DFT results

Formula & Symmetry & Functional & Result \\
\hline
In$_2$Ga$_3$Al$_2$N$_7$ & R3m & PET-OMat-S (machine-learned potential) & modulus of rigidity (Hill average) 88.09 GPa; Young's modulus E in the Hill approximation 221.8 GPa; c$_{11}$ 286.3 GPa; c$_{12}$ 87.71 GPa; c$_{13}$ 72.62 GPa; c$_{33}$ 344.5 GPa \\
Ti$_4$PtCu$_3$ & Pmm2 & PET-OMat-S (machine-learned potential) & modulus of rigidity (Hill average) 62.27 GPa; Young's modulus E in the Hill approximation 162.0 GPa; VRH Poisson's ratio 0.301; polycrystalline longitudinal elastic wave velocity v$_l$ 5.189 km/s; v$_t$ (polycrystal) 2.771 km/s; elastic Debye temperature θ$_D$ 375.6 K \\
Fr$_2$HfH$_6$ & P-3m1 & PET-MAD-S 1.6 (machine-learned potential) & modulus of rigidity (Hill average) 6.36 GPa; Young's modulus E in the Hill approximation 16.08 GPa; c$_{11}$ 23.23 GPa; c$_{12}$ 5.93 GPa; c$_{13}$ 8.71 GPa; c$_{33}$ 12.68 GPa \\
RhAgRu$_6$ & P2/m & MACE-MPA-0 (machine-learned potential) & modulus of rigidity (Hill average) 142.5 GPa; Young's modulus E in the Hill approximation 362.1 GPa; VRH Poisson's ratio 0.270; polycrystalline longitudinal elastic wave velocity v$_l$ 6.186 km/s; v$_t$ (polycrystal) 3.471 km/s; elastic Debye temperature θ$_D$ 473.4 K \\
La$_2$Ga$_2$In$_2$O & I4/mmm & MACE-MPA-0 (machine-learned potential) & modulus of rigidity (Hill average) 15.49 GPa; Young's modulus E in the Hill approximation 40.77 GPa; c$_{11}$ 58.68 GPa; c$_{12}$ 18.55 GPa; c$_{13}$ 25.81 GPa; c$_{33}$ 81.41 GPa \\
Cu2ZnSiS2Se2 & Fmm2 & MACE-MPA-0 (machine-learned potential) & modulus of rigidity (Hill average) 26.47 GPa; Young's modulus E in the Hill approximation 70.33 GPa; VRH Poisson's ratio 0.328; polycrystalline longitudinal elastic wave velocity v$_l$ 4.764 km/s; v$_t$ (polycrystal) 2.408 km/s; elastic Debye temperature θ$_D$ 295.5 K \\
Sc2TiLaO6 & R3 & MACE-MPA-0 (machine-learned potential) & modulus of rigidity (Hill average) 50.09 GPa; Young's modulus E in the Hill approximation 133.7 GPa; c$_{11}$ 221.1 GPa; c$_{12}$ 120.5 GPa; c$_{13}$ 93.03 GPa; c$_{33}$ 173.0 GPa \\
ordered SrSb$_{1.5}$As$_{0.5}$P & P1 & PET-OMat-S (machine-learned potential) & modulus of rigidity (Hill average) 16.37 GPa; Young's modulus E in the Hill approximation 42.46 GPa; VRH Poisson's ratio 0.297; polycrystalline longitudinal elastic wave velocity v$_l$ 3.430 km/s; v$_t$ (polycrystal) 1.843 km/s; elastic Debye temperature θ$_D$ 199.0 K \\